Calculated properties

Task: estimate the r²SCAN+rVV10 result for a gain peak (mostly the C-H stretch of CH3 bonded to N; the lower in wavenumber of 2 such) in the infrared difference spectrum (after less before, reacting groups only, field normal to the surface, 20 cm-1 line width) of the step SiMe3(NMe2) → SiMe3* + NMe2* on clean Mo(110) (1.1 nm² surface cell) (remark: such values missed their lab check in r2SCAN+rVV10; the product may have lower forms).
Answer: harmonic wavenumber 2868 cm-1

Q: What does rev-vdW-DF2 give for SiI$_{3}$CH$_{3}$(ads) → CH$_{3}$(ads) + SiI$_{3}$(ads) on Mo/Si-terminated t-MoSi$_{2}$(110) (remark: a much lower path may exist)?
A: The C-Si distance in the transition state (breaking bond) is 2.53 Å, the magnitude of the transition state's imaginary frequency (rigid slab) is 396 cm-1, the net Bader charge on the adsorbate in the transition state is -0.69 e and the zero-point correction to the forward barrier is -0.10 eV.

Q: What does r²SCAN-D4/SMD//B3LYP-D4 give for the SiH$_{2}$(SiH$_{3}$)-SiH$_{3}$ + HO$_{2}$⁻ reaction in water (Si–Si bond oxidation, silicon cluster model) (without extra explicit H₂O, c(etchant) = 1 mol/L, stepwise oxidation route) (remark: this method missed its lab check; with so few waters the barrier may be far off)?
A: The Gibbs energy barrier at 25 °C (largest rise from the reactants or any minimum reached first) is 35.3 kJ/mol and the log10 of the Eyring rate per bond in s⁻¹ (25 °C, 1 mol/L of etchant) is 6.6.

Task: estimate the LAK on r²SCAN geometries result for a Ga atom (bonded to 4 O; to 5 O without the defect; 3.30 Å from the defect) at interstitial H (charge -1; as a hydroxyl; nearest metals Ga at 2.3 Å, Zn at 2.5 Å, In at 2.6 Å, Ga at 3.1 Å and In at 3.1 Å) in amorphous In-Ga-Zn-O (In:Ga:Zn = 2:3:1) (remark: such values missed their lab check; a learned potential made the glass; metals trap two of the electrons, and in HSE06 such forms are almost never as stable as charge +1; includes a lasting rearrangement of the glass).
Answer: quadrupole coupling C_Q of ⁷¹Ga 24.2 MHz

Q: What does r²SCAN give for Pd at the Σ27 (115)[1-10] symmetric tilt grain boundary in fcc Cu (one solute atom per 1.00 nm²) (remark: only its sign was checked against measurements)?
A: The Rice-Wang change in the work of separation per solute atom (negative if embrittling) (solute at its most stable site on either fracture surface) is 0.09 eV and the change in the work of separation per area (solute at its most stable site on either fracture surface) is 0.01 J/m².

Task: estimate the LAK on r²SCAN geometries result for an O atom (bonded to 2 Ga and 1 Zn; 3.45 Å from the defect) at an O vacancy (charge 0; the missing O was bonded to 4 Zn; nearest metals Zn at 1.6 Å, Zn at 1.8 Å, Zn at 1.8 Å, Zn at 2.9 Å and Zn at 3.1 Å) in amorphous In-Ga-Zn oxide (In:Ga:Zn = 1:3:6) (remark: such values missed their lab check; a learned potential made the glass).
Answer: quadrupole coupling C_Q of ¹⁷O 5.08 MHz

Task: estimate the ωB97X-D3(BJ) result for the gas-phase reaction of YCl3 with (CH3)2NNH2 to form Y(CH3N(CH3)NH)Cl2 by proton transfer and HCl elimination.
Answer: Y-Cl distance (reacting bond in the first reactant) 2.43 Å, Y-Cl Mayer bond order (reacting bond in the first reactant) 1.02, Hirshfeld charge on the Y in the first reactant 0.87 e, H-N distance (reacting bond in the second reactant) 1.01 Å and H-N Mayer bond order (reacting bond in the second reactant) 0.99

Task: estimate the HISS result for the (F$_\text{i}$–Bi$_\text{Si}$) defect complex in elemental silicon-I (spin-polarized, total moment 0 μB at charge state +2 and 1 μB at charge state +1) (remark: one charge is never the lowest (negative U); the pair isn't bound at some charges).
Answer: mass-weighted displacement ΔQ between the charge states (+2/+1) 1.85 amu^½ Å and largest displacement of an atom between the charge states (+2/+1) 0.22 Å